Sr2AgGe (Fm-3m, cubic); r2SCAN; real part ε1 of the complex permittivity for 633 nm light: 0.66; imaginary part of the relative permittivity at 633 nm: 16
Zr3RhCu2 (Cmmm, orthorhombic); r2SCAN; real part ε1 of the complex permittivity for 633 nm light: -8.8; imaginary part of the relative permittivity at 633 nm: 15
SrPt2Cu3 (P6/mmm); r2SCAN; real part ε1 of the complex permittivity for 633 nm light: -4.9; imaginary part of the relative permittivity at 633 nm: 14
ScCu4Ag (F-43m, cubic); r2SCAN; real part ε1 of the complex permittivity for 633 nm light: -7.6; imaginary part of the relative permittivity at 633 nm: 20